{"compound": "amorphous Si₃N₄ with 4.3×10¹⁴ cm⁻² NH₂ and 4.3×10¹⁴ cm⁻² NH", "system": "reaction C5H7O2* + H2 → Hacac + H* at a full inhibitor layer of acetylacetone (enol) (bound by Hacac + NH2* → C5H7O2* + NH3; 3.4 per nm²), 1.16 nm² cell, gas at 10 Pa", "method": "transition-state theory on r2SCAN+rVV10", "remark": "this method missed its lab check on layers' densities and losses; a higher saddle may lie on the way; its edge-sharing tetrahedra may be unusually reactive; one patch of a glass that a learned potential made; the slab has a lower form", "activation energy for reaction out of the adsorbed state from the Arrhenius equation at 250 °C [eV]": 1.99, "lg(A/s⁻¹) for the forward reaction of the adsorbed reactant, T = 250 °C": 10.5, "common logarithm of the forward reaction rate coefficient (per second, from the adsorbed state) at 250 °C": -8.7, "log10 of the rate constant of the reverse reaction in s⁻¹ at 250 °C": -4.4, "log10 of the reactive sticking probability at 250 °C": -21.7}